Computed values

fcc Pd(001) surface (21.3 Å slab) was studied in rVV10 (remark: doubtful: it includes the strain energy of another functional's geometry), where its surface energy σ equals 1.7 J/m^2. When Pd (fcc, Fm-3m) is measured, the mean surface energy is 2.1 J/m².
orthorhombic GaAl2P3(010) surface in Imm2, orthorhombic (17.4 Å slab) was studied in GGA-PBEsol, where its surface energy σ equals 1.0 J/m^2.
Within GGA-PBEsol, a freestanding sheet of WTe2 (+1% in-plane biaxial strain) is found to have a CBM depth below vacuum of 3.7 eV.
Within GGA-PBEsol, orthorhombic AgPtGa8 in C222, orthorhombic is found to have a D(E) averaged from about 0.4 eV below to about 0.4 eV above EF of 0.356 states/eV per atom.
monoclinic ordered Sn0.5Ge0.5BiSbTe4 in C2/m, monoclinic was studied in rev-vdW-DF2, where its density ρ equals 6.828 g/cm^3, its average nearest-neighbor distance equals 3.038 Å, its lattice parameter a equals 27.68 Å, its lattice parameter b equals 4.363 Å, its unit cell dimension c equals 7.579 Å and its cell angle beta (conventional cell) equals 95.39 °.
The (0001) surface of Te in P3121 (6.0 Å film) was studied in HSEsol, where its CBM depth below vacuum equals 5.6 eV. As measured, Te (P3121) has an electron affinity of 4.6 eV.
Within r²SCAN, a neutral N interstitial in chalcopyrite BeSiN2 in I-42d (32-atom cell) (remark: doubtful) is found to have a maximum local spin moment of 0.519 μB.
A neutral In-on-Al antisite (site 1 of 2) in ScInAl2O6 in R3 (40-atom cell, from the pure elements) was studied in MACE-MPA-0 (machine-learned potential), where its formation energy equals 4.3 eV.
triclinic In16O23N in P1, triclinic was studied in r²SCAN, where its theoretical widest DOS gap near the Fermi level EF equals 1.199 eV and its theoretical highest occupied to lowest unoccupied eigenvalue gap equals 1.199 eV.
The (110) surface of CdO in Fm-3m (11.8 Å film) was studied in GGA-PBE, where its work function equals 4.9 eV.
tetragonal TiAu3 in I4/mmm, tetragonal was studied in GGA-PBE, where its formation enthalpy equals -0.3 eV atom⁻¹.
trigonal AgIn(11-20) surface in P3m1, trigonal (4.9 Å slab) was studied in GGA-PBE, where its surface energy σ equals 0.5 J/m^2.
Within r²SCAN, HfSnO4 in C2/m is found to have a formation enthalpy of -2.8 eV atom⁻¹.
orthorhombic ordered Sr1.5Ca1.5AuZn0.5Hg0.5 in Amm2, orthorhombic was studied in PET-OMAD-S (machine-learned potential), where its polycrystalline shear wave velocity equals 1.573 km/s and its Debye temperature from elastic constants equals 168.6 K.
Within HSE06@PBE, In2TeSe in P63mc is found to have a theoretical Eg of 0.7 eV.
Within GGA-PBEsol, orthorhombic TaNb2C3(001) surface in Immm, orthorhombic (14.3 Å slab) is found to have a D(E) averaged from about 0.2 eV below to about 0.2 eV above EF of 0.401 states/eV per atom.
Within GGA-PBE, trigonal IrCo2(11-20) surface in P-3m1, trigonal (6.6 Å slab) is found to have a net magnetization of 1.3 μ_B/atom.
Within DFT-LDA, monoclinic Hf3S2Se2Te2 in C2/m, monoclinic (remark: doubtful: it includes the strain energy of another functional's geometry) is found to have a formation enthalpy of -1.3 eV atom⁻¹.
Within PBE+D3(BJ), a neutral oxygen vacancy (site 1 of 2) in orthorhombic ordered Ge0.5Si0.5O2 in C222_1, orthorhombic (24-atom cell, μi = μi(pure element)) (remark: doubtful: it includes the strain energy of another functional's geometry) is found to have a formation energy of 3.8 eV.
Within GGA-PBE, the (001) surface of RuNiGeSi in P21/m (6.5 Å film) is found to have a work function of 4.6 eV.
Within WC, cubic AlAs(110) surface (18.1 Å slab) (remark: doubtful: it includes the strain energy of another functional's geometry) is found to have a surface energy σ of 0.8 J/m^2.
A freestanding sheet of orthorhombic InBr in Cmcm, orthorhombic (3L) was studied in rev-vdW-DF2, where its average nearest-neighbor distance equals 3.030 Å, its geometric thickness (center to center of the outermost atoms) equals 15.90 Å and its mean interlayer distance equals 6.179 Å.
orthorhombic HfSiO4(010) surface in Cmmm, orthorhombic (9.7 Å slab) was studied in HSE06@PBE, where its CBM depth below vacuum equals 5.0 eV.
Within PBE+D3(BJ), ZrVSe2Te2 in Pm is found to have a theoretical Eg of 0.0 eV.